Computed values

## WSn$_{2}$ (space group I4/mcm)
PBEsol results
Poisson's ratio (Hill average): 0.242
longitudinal speed of sound in a polycrystal: 4.728 km/s
transverse speed of sound in a polycrystal: 2.758 km/s
elastic Debye temperature: 333.2 K

## ScZrZn$_{2}$ (space group Amm2)
PBEsol results
Poisson's ratio (Hill average): 0.332
longitudinal speed of sound in a polycrystal: 4.842 km/s
transverse speed of sound in a polycrystal: 2.427 km/s
elastic Debye temperature: 307.7 K

## MgLaAgSi$_{2}$ (space group I-4m2)
PBEsol results
Poisson's ratio (Hill average): 0.269
longitudinal speed of sound in a polycrystal: 5.164 km/s
transverse speed of sound in a polycrystal: 2.903 km/s
elastic Debye temperature: 355.6 K

## Na$_{3}$Eu$_{2}$BiS$_{6}$ (space group C2/m)
r2SCAN results
Poisson's ratio (Hill average): 0.243
longitudinal speed of sound in a polycrystal: 4.154 km/s
transverse speed of sound in a polycrystal: 2.421 km/s
elastic Debye temperature: 277.8 K

## Mo (molybdenum) (space group Im-3m)
r2SCAN results
Poisson's ratio (Hill average): 0.299
longitudinal speed of sound in a polycrystal: 6.600 km/s
transverse speed of sound in a polycrystal: 3.533 km/s
elastic Debye temperature: 469.1 K
experiment: Poisson's ratio 0.31 (bcc, 298 K), longitudinal speed of sound 6475 m/s (293 K), transverse speed of sound 3350 m/s (298 K), Debye temperature 450 K (bcc)

## Pb$_{5}$Si$_{3}$ (space group P-43m)
PBEsol results
Poisson's ratio (Hill average): 0.336
longitudinal speed of sound in a polycrystal: 2.914 km/s
transverse speed of sound in a polycrystal: 1.448 km/s
elastic Debye temperature: 151.8 K

## ZrPdSi (space group F-43m)
PBEsol results
Poisson's ratio (Hill average): 0.321
longitudinal speed of sound in a polycrystal: 5.877 km/s
transverse speed of sound in a polycrystal: 3.018 km/s
elastic Debye temperature: 381.8 K

## CaCu$_{4}$Tl (space group F-43m)
HSE06 results
Poisson's ratio (Hill average): 0.311
longitudinal speed of sound in a polycrystal: 3.781 km/s
transverse speed of sound in a polycrystal: 1.981 km/s
elastic Debye temperature: 259.8 K